| formula | space group | functional | volume [Å³ per atom] |
|---|---|---|---|
| B2 HfIr | Pm-3m | GGA-PBEsol | 17.1 |